First-principles data

We ran LDA (VWN) on RuIr2Si2 [P-3m1] and found that its density of states within about 0.2 eV of the Fermi level is 0.545 states/eV per atom.

When cubic KIn6 [Pm-3m, cubic] is calculated with PBEsol, the density of states within about 0.2 eV of the Fermi level is 0.434 states/eV per atom, the elastic constant C11 is 49.38 GPa, the elastic constant C12 is 5.54 GPa and the elastic constant C44 is -2.19 GPa.

When CaRhBr6 [R-3] is calculated with PBEsol, the density of states within about 0.2 eV of the Fermi level is 0.725 states/eV per atom.

When hexagonal Y6NiGe2 [P-62m, hexagonal] (-2% biaxial strain in the (10-10) plane) is calculated with HISS, the density of states within about 0.2 eV of the Fermi level is 1.040 states/eV per atom.

When orthorhombic ordered PbMg0.5Zn0.5Se2 [Pmmm, orthorhombic] (on the lattice of Pb2CdZnSe4) is calculated with revTPSS, the density of states within about 0.2 eV of the Fermi level is 0.152 states/eV per atom.

We ran vdW-DF3-opt2 on monoclinic WSnTe4 [Cm, monoclinic] and found that its density of states within about 0.2 eV of the Fermi level is 0.527 states/eV per atom.

When ScRuCuSn [F-43m] (on the lattice of ScCoCuSn) is calculated with LDA, the density of states within about 0.2 eV of the Fermi level is 0.656 states/eV per atom and the mean Fermi velocity is 4.313 10⁵ m/s.

We ran PBEsol on Mo5Ag3 [Cmm2] and found that its density of states within about 0.2 eV of the Fermi level is 0.705 states/eV per atom.

We ran OFR2 on orthorhombic CsMg2Cu2As3 [Pmmm, orthorhombic] (at 1.5 GPa) and found that its density of states within about 0.2 eV of the Fermi level is 0.470 states/eV per atom.

We ran HSE06 on NiAlGe [F-43m] and found that its density of states within about 0.2 eV of the Fermi level is 0.260 states/eV per atom and its mean Fermi velocity is 11.66 10⁵ m/s.

When tetragonal TiMnIrRu [P42/mmc, tetragonal] is calculated with optB86b-vdW, the density of states within about 0.2 eV of the Fermi level is 0.551 states/eV per atom, the spin polarisation near the Fermi level is 54.91 % and the largest spin moment on one atom is 3.273 μB.

We ran r2SCAN on tetragonal LaZn2SbAs [P4/nmm, tetragonal] and found that its density of states within about 0.2 eV of the Fermi level is 0.342 states/eV per atom.

We ran r2SCAN on tetragonal MgZnSiAl2 [I4mm, tetragonal] and found that its density of states within about 0.2 eV of the Fermi level is 0.292 states/eV per atom.

We ran PBEsol on orthorhombic Sr3Cu2O5 [Cmmm, orthorhombic] and found that its density of states within about 0.2 eV of the Fermi level is 0.220 states/eV per atom.

When tetragonal Bi2FeAlO6 [P4/mmm, tetragonal] is calculated with r2SCAN+rVV10, the density of states within about 0.2 eV of the Fermi level is 0.027 states/eV per atom, the spin polarisation near the Fermi level is 73.49 % and the largest spin moment on one atom is 4.143 μB.

We ran HSE06 on tetragonal YSi2 [I41/amd, tetragonal] (on the lattice of USi2) and found that its density of states within about 0.2 eV of the Fermi level is 0.300 states/eV per atom.

We ran LDA on cubic CoCuSb [F-43m, cubic] and found that its density of states within about 0.2 eV of the Fermi level is 0.843 states/eV per atom and its mean Fermi velocity is 4.747 10⁵ m/s.

When cubic PtAg3 [Pm-3m, cubic] (+3.6% shear strain between [001] and [110]) is calculated with LDA, the density of states within about 0.2 eV of the Fermi level is 0.280 states/eV per atom and the mean Fermi velocity is 8.628 10⁵ m/s.

We ran r2SCAN on hexagonal BaNiS3 [P63/mmc, hexagonal] and found that its density of states within about 0.2 eV of the Fermi level is 0.136 states/eV per atom.

We ran PBEsol+U on SmNiRuGe2 [I-4m2] (at 3 GPa) and found that its density of states within about 0.2 eV of the Fermi level is 0.556 states/eV per atom, its spin polarisation near the Fermi level is 26.95 % and its largest spin moment on one atom is 5.638 μB.

We ran MS-B86bl on tetragonal Zn4Cu3 [I4/mmm, tetragonal] and found that its density of states within about 0.2 eV of the Fermi level is 0.230 states/eV per atom.

When CrB-type ScSi (+1% biaxial strain in the (100) plane) is calculated with rSCAN, the density of states within about 0.2 eV of the Fermi level is 0.495 states/eV per atom and the mean Fermi velocity is 4.585 10⁵ m/s.

We ran MS-B86bl on tetragonal ordered RhPdSb0.5As0.5 [P4mm, tetragonal] (-2% uniaxial strain along [110]) and found that its density of states within about 0.2 eV of the Fermi level is 0.155 states/eV per atom.

When TiV3In2B2 [P3m1] (on the lattice of TiV3In2C2) is calculated with r2SCAN+D3(BJ), the density of states within about 0.2 eV of the Fermi level is 0.466 states/eV per atom.